Calculations on ScSb(11-20) (P6₃/mmc, no. 194) (4.1 Å film) with WC yield an electron affinity of 4.88 eV. Calculations on SrRhO₆I(11-20) (P312, no. 149) (10.4 Å film) with r²SCAN yield an electron affinity of 4.68 eV.